* CdCl2-type NiO$_2$, nanosheet, 1 layer: r²SCAN+D3(BJ) electron effective mass 0.99 m_e
* SnLa2PbO6 in R3: GGA-PBEsol electron effective mass 1.95 m_e
* MoReS$_4$ in Pm: r²SCAN+D3(BJ) (remark: doubtful: the gap is so narrow that the bands may be inverted) electron effective mass 1.34 m_e
* Be$_4$Zn$_3$CdS$_2$Te$_6$ in Fmm2: GGA-PBEsol electron effective mass 0.26 m_e
* Sn$_2$Ge$_3$Se$_2$Te$_3$ in R3m: HISS electron effective mass 0.21 m_e
* CsCdInP2 in C2/m: PBEsol+D3 electron effective mass 0.14 m_e
* Cs3VO2S2 in Imm2: HSE06 hybrid DFT electron effective mass 1.63 m_e
* In$_3$Ga$_5$Se$_4$S$_4$ in Pm, nanosheet, 1 layer: r2SCAN meta-GGA electron effective mass 0.26 m_e
* PbGe$_2$Br$_6$ in C2/m, nanosheet, 1 layer: r²SCAN+rVV10 electron effective mass 0.31 m_e
* In$_3$AlP$_2$As$_2$ in Cmm2: GGA-PBEsol electron effective mass 0.06 m_e
* Zn3AsPO8 in P1: vdW-DF-cx electron effective mass 0.39 m_e
* SrGaNbO$_5$ in C2/c: r2SCAN meta-GGA electron effective mass 0.94 m_e
* Sn$_4$Ge$_4$Se$_5$Te$_3$ in Pm, nanosheet, 1 layer: rev-vdW-DF2 (remark: doubtful: the cells may differ in a second way, such as a distortion that only some of them made, so their differences needn't come from the stated change) electron effective mass 0.16 m_e
* Na$_2$LiRh$_3$S$_6$ in R$\bar{3}$: r2SCAN meta-GGA electron effective mass 0.42 m_e
* orthorhombic SiP$_2$ in Pnma, nanosheet, 2 layers: r²SCAN+rVV10 electron effective mass 0.26 m_e
* LaOAt in P4/nmm: LAK electron effective mass 0.83 m_e
* Pb$_3$Zn$_2$S$_5$ in C2/m: rev-vdW-DF2 electron effective mass 0.20 m_e
* Ti$_4$Fe$_2$PdPtSb$_4$ in I$\bar{4}$: GGA-PBEsol (remark: doubtful) electron effective mass 0.67 m_e
* Hf2Zr3S7Se3 in Cm: r²SCAN+rVV10 (remark: doubtful) electron effective mass 0.63 m_e
* Bi$_2$PoSe$_2$ in R3m, nanosheet, 2 layers: HISS electron effective mass 0.10 m_e
* Cd$_2$Zn$_3$S$_3$Se$_2$ in Imm2: r2SCAN meta-GGA electron effective mass 0.15 m_e
* BiTeSeCl4 in P-1: r²SCAN+D3(BJ) (remark: doubtful) electron effective mass 3.62 m_e
* α-ZrNCl in Pmmn, sheet, 2 layers: r²SCAN+rVV10 electron effective mass 0.37 m_e
* Ba$_2$CaB$_2$Se$_3$S$_3$ in P1: r2SCAN meta-GGA electron effective mass 0.86 m_e